| crystal | symmetry | functional | result |
|---|---|---|---|
| Cs₂KCu₃P₂ | R3̄m | r2SCAN+rVV10 shifted to the HSE06 gap | index of refraction at 589 nm for light polarized perpendicular to the c-axis 3.10; refractive index along the c axis at 589 nm 2.74 |
| C₆H₂₂B₁₀Ge₂ | P2/c | r2SCAN+rVV10 shifted to the HSE06 gap | principal refractive index at 589 nm (axis close to the bc-plane normal) 1.81; nb(589 nm) 1.82; refractive index at 589 nm at 7° to the c axis 1.83 |
| NH₄Ti(C₂O₄)₂·2H₂O | P6₄22 | r2SCAN+U+rVV10 shifted to the HSE06 gap | index of refraction at 589 nm for light polarized perpendicular to the c-axis 1.68; refractive index along the c axis at 589 nm 1.67 |
| TmYCr₂O₈ | F222 | r2SCAN+U shifted to the HSE06 gap | RI at 589 nm (along a) 2.62; nb(589 nm) 2.49; refractive index along the c axis at 589 nm 2.50 |